Simulation summary

Crystal & Space group & System & Theory & Remark & Result & measured \\
\hline
CrMo4 & R-3m & - & PBEsol+SOC & - & average DOS within approximately ±0.2 eV of the Fermi level 0.688 states/eV per atom & - \\
zinc-blende BeTe & - & shear strain of +1.12% between the [110] and [001] directions & HSE06 hybrid DFT & - & calculated minimum vertical band gap 4.377 eV & unstrained BeTe (F-43m): smallest direct gap = 4.1 eV (298 K) \\
trigonal Sn$_{2}$SiS$_{2}$Se$_{4}$ & P3m1 & - & r²SCAN+D3(BJ) & - & lowest zone-center optical phonon frequency (negative if imaginary) 19.09 cm⁻¹ & - \\
CaZn2SSe2 & I-4m2 & - & mBEEF & - & volume 25.9 Å³ per atom & - \\
orthorhombic MgNbTi & Imm2 & - & r2SCAN meta-GGA & - & electron-phonon resistivity at 300 K 29.6 micro-ohm cm & - \\
tetragonal W$_{6}$AlTa & P4/mmm & - & MACE-MPA-0 (machine-learned potential) & - & lowest zone-center optical phonon frequency (negative if imaginary) 106.2 cm⁻¹ & - \\
tetragonal Al$_{3}$As$_{2}$Sb & I$\bar{4}$m2 & - & DFT (PBEsol) & doubtful & electron band mass 0.33 m_e & - \\
tetragonal PtCaSiGe$_{2}$ & I4mm & - & MS2 & doubtful: it includes the strain energy of another functional's geometry & E$_{form}$ -0.55 eV per atom & - \\
triclinic OsSi$_{4}$Sb$_{4}$ & P1 & - & r2SCAN meta-GGA & doubtful & direction-averaged optical dielectric constant 17.70; isotropically averaged refractive index n(λ → ∞) 4.208 & - \\
tetragonal LiCaSb & I4/mmm & - & DFT-LDA & - & calculated bandgap 0.00 eV & - \\
hexagonal Hg$_{3}$Ni$_{2}$Zr & P6/mmm & - & PET-OMat-S (machine-learned potential) & - & E$_{form}$ 0.26 eV per atom & - \\
tetragonal Al$_{2}$InMg$_{9}$ & P4/mmm & - & r²SCAN+rVV10 & - & calculated bandgap 0.00 eV & - \\
RuBiSe & P21/c & - & DFT (PBEsol) & doubtful & static ε$_{r}$ 42.3 & - \\
cubic Cu$_{4}$NiTa & F$\bar{4}$3m & - & EAM (force field) & - & polycrystalline longitudinal sound velocity 4.413 km s⁻¹; transverse elastic wave velocity in the polycrystal 2.288 km s⁻¹; θ$_{D}$ from the mean sound velocity 327.8 K & - \\
Hf2AlN & Immm & - & DFT (PBEsol) & without LO-TO splitting & highest phonon wavenumber at q = 0 (without LO–TO splitting) 638 cm⁻¹ & - \\
orthorhombic TlCd$_{2}$PN$_{4}$ & Pmn2$_{1}$ & - & DFT (PBEsol) & without LO-TO splitting & highest phonon wavenumber at q = 0 (without LO–TO splitting) 865 cm⁻¹ & - \\